Calculated properties

At the PBE+D3 level, the (100) surface of GaB2As3 (Imm2) (7.2 Å film) (remark: doubtful: it includes the strain energy of another functional's geometry) shows a surface energy of 1.1 J/m².